DFT results

r2SCAN run on SrIr4Ge2 in P42/mnm, element: Ge finished: principal component of the electric field gradient at the germanium nucleus = 6.38 10²¹ V/m², EFG asymmetry parameter η at Ge = 0.05, quadrupole coupling of ⁷³Ge = 30.25 MHz, frequency of ⁷³Ge's highest NQR line = 5.04 MHz